wurtzite GaN in P63mc, No. 186, S_N-O_N, net spin moment: 1 μB for charge +1, 0 μB for charge 0; DD-r²SCAN (remark: one charge is never the lowest (negative U); the pair isn't bound at some charges; one vibration describes it poorly; from an extrapolated curve; such barriers missed their lab check, and real ones can be far lower); Marcus capture barrier (electron capture at charge +1) 0.08 eV; Marcus capture barrier (hole capture at charge 0) 0.97 eV
4H-SiC in P63mc, No. 186, V_C-F_C, C(k) and C(k) sites, total magnetization 1 μ_B (q = 0) and 0 μ_B (q = -1); HISS (remark: other motions may carry the capture; the carrier changes its orbital on the way; one vibration describes it poorly; such barriers missed their lab check, and real ones can be far lower); Marcus capture barrier (electron capture at charge 0) 0.03 eV